formula & space group & case & functional & remark & result \\
\hline
monoclinic S & C2/c & - & r²SCAN+D3(BJ) & - & directional harmonic mean hole mass ⟨1/m$_h$*⟩⁻¹ 3.232 m_e \\
chalcopyrite CdSnP$_2$ & - & -1% isotropic strain within the (100) plane & PBEsol & - & directional harmonic mean hole mass ⟨1/m$_h$*⟩⁻¹ 0.091 m_e; energy relative to the unstrained structure 1.423 meV per atom; average in-plane normal stress (+ tensile, − compressive) -0.859 GPa \\
Mg4Se2I3Br & Cm & - & r²SCAN+D3(BJ)-ATM & - & directional harmonic mean hole mass ⟨1/m$_h$*⟩⁻¹ 0.612 m_e \\
W2AlInS8 & C2/m & C2/m order with 100% unlike pairs & r2SCAN & - & directional harmonic mean hole mass ⟨1/m$_h$*⟩⁻¹ 0.435 m_e; E − E(Cm ordering) -1.482 meV per atom \\
rhombohedral MgGeO$_3$ & R3 & R3 ordering, 88% unlike pairs & PBEsol & doubtful & directional harmonic mean hole mass ⟨1/m$_h$*⟩⁻¹ 2.322 m_e \\
Cs2KZrOF5 & I4mm & - & r2SCAN & doubtful & directional harmonic mean hole mass ⟨1/m$_h$*⟩⁻¹ 5.006 m_e \\
ordered W$_{0.5}$Mo$_{0.5}$S$_{1.5}$Se$_{0.5}$ & - & two-dimensional structure, ε$_{yy}$ = +2%, other strain components zero, y in-plane and ⊥ shortest lattice vector & HSE06 & doubtful & directional harmonic mean hole mass ⟨1/m$_h$*⟩⁻¹ 2.220 m_e \\
PbRuO3 & P21/m & - & LDA & doubtful & directional harmonic mean hole mass ⟨1/m$_h$*⟩⁻¹ 1.713 m_e \\
cubic CaTiIrAl & F$\bar{4}$3m & - & HSE06 & doubtful: two programs disagree under PBEsol & directional harmonic mean hole mass ⟨1/m$_h$*⟩⁻¹ 0.958 m_e \\
hexagonal NaNbO$_2$ & P$\bar{6}$m2 & - & MGGAC & - & directional harmonic mean hole mass ⟨1/m$_h$*⟩⁻¹ 0.759 m_e \\
Fr4NaAg3S4 & C2/m & at 4 GPa & r2SCAN & - & directional harmonic mean hole mass ⟨1/m$_h$*⟩⁻¹ 1.037 m_e \\
monoclinic NaGaCr$_2$O$_8$ & C2/m & +3.6% isotropic strain within the (100) plane & r2SCAN & doubtful & directional harmonic mean hole mass ⟨1/m$_h$*⟩⁻¹ 2.268 m_e \\
Cd3S2Se & R3m & - & r²SCAN+SOC & - & directional harmonic mean hole mass ⟨1/m$_h$*⟩⁻¹ 0.337 m_e \\
orthorhombic KAsHf$_2$O$_6$ & Amm2 & - & PBEsol & - & directional harmonic mean hole mass ⟨1/m$_h$*⟩⁻¹ 1.839 m_e \\
cubic double perovskite Sr2WCdO6 & - & - & PBEsol & doubtful & directional harmonic mean hole mass ⟨1/m$_h$*⟩⁻¹ 0.606 m_e \\
Mg2As2O7 & C2/m & on the lattice of Mg2Ta2O7 & PBEsol & doubtful & directional harmonic mean hole mass ⟨1/m$_h$*⟩⁻¹ 1.685 m_e \\
NaCdI3 & R-3 & - & HSE06 & doubtful & directional harmonic mean hole mass ⟨1/m$_h$*⟩⁻¹ 0.989 m_e \\
tetragonal AlB$_4$N$_5$ & I$\bar{4}$m2 & -0.5% isotropic strain within the (100) plane & LDA & - & directional harmonic mean hole mass ⟨1/m$_h$*⟩⁻¹ 0.995 m_e \\
SiO2 & P21/c & -2.25% biaxial strain in the (100) plane, other dimensions held & rev-vdW-DF2 & - & directional harmonic mean hole mass ⟨1/m$_h$*⟩⁻¹ 2.970 m_e \\
tetragonal CSe$_2$ & P4$_2$/mnm & under 1.5 GPa pressure & TASK & doubtful & directional harmonic mean hole mass ⟨1/m$_h$*⟩⁻¹ 0.714 m_e \\
corundum-type Mg$_4$Ta$_2$O$_9$ & - & -0.75% isotropic strain within the (0001) plane & PBEsol & doubtful & directional harmonic mean hole mass ⟨1/m$_h$*⟩⁻¹ 1.235 m_e \\
Y2TaNbO8 & P2 & - & OFR2 & - & directional harmonic mean hole mass ⟨1/m$_h$*⟩⁻¹ 1.798 m_e; median of the energy distribution of optical transitions 8.213 eV \\
trigonal CsInCdCl$_6$ & P312 & - & r2SCAN & doubtful & directional harmonic mean hole mass ⟨1/m$_h$*⟩⁻¹ 8.592 m_e \\
rock-salt CsF & Fm$\bar{3}$m & - & TASK & - & directional harmonic mean hole mass ⟨1/m$_h$*⟩⁻¹ 1.694 m_e \\